Formula & Case & Theory & Remark & ¹⁷O NMR quadrupolar coupling parameter C_Q [MHz] \\
\hline
low-density a-InGaZnO4 model with ρ = 4.75 g·cm⁻³ & O atom (bonded to 1 In and 2 Zn; 4.00 Å from the defect) at an O vacancy (charge 0; the missing O was bonded to 3 In; nearest metals In at 1.9 Å, In at 2.0 Å, In at 3.0 Å, Zn at 3.3 Å and In at 3.6 Å) & LAK on r2SCAN geometries & such values missed their lab check; a learned potential made the glass; the sign means little, as η is near 1 & -3.63 \\